Task: estimate the PBEsol result for the band of the O-H stretch of hydrogen-bonded OH bonded to Si (the 2nd highest in wavenumber of 3 such; one mode per cell) at the reacting site before the step O-H* + O-Hf(C5H5)(NMe2)2* → (O)2Hf(C5H5)(NMe2)* + HNMe2 (earlier: HfCp(NMe2)3 binds at O-H and loses NMe2 as HNMe2) on SiO2 (amorphous, surface OH: 4.1 nm⁻²) (cell area 1.5 nm²) (remark: not checked against measurements; one small patch, and a learned potential made the glass; rough, from few k-points).
Answer: per-cell infrared absorption intensity summed over x and y in the surface plane 2400 km/mol

Q: What does PBEsol give for the band of the bend of NH bonded to two Si (one mode per cell) at the reacting site before the step N-MoF5* + N2H4 → N-MoF4(NHNH2)* + HF (earlier: MoF6 binds at N-H and loses F as HF; one surface proton had also moved) on β-Si3N4(0001) with 6.0 NH2 and 6.0 NH per nm² (1.5 nm² cell) (remark: not checked against measurements)?
A: The IR intensity per cell with the field normal to the surface is 6.0 km/mol.

Task: estimate the PBEsol result for the band of the umbrella of CH3 bonded to Si (3 modes per cell) at the reacting site after the step SiMe3(NMe2) → SiMe3* + NMe2* on clean p(2×2)-reconstructed Si(100) surface with asymmetric dimers (cell area 1.2 nm²) (remark: not checked against measurements; the product may have lower forms).
Answer: IR intensity per cell with the field normal to the surface 7.1 km/mol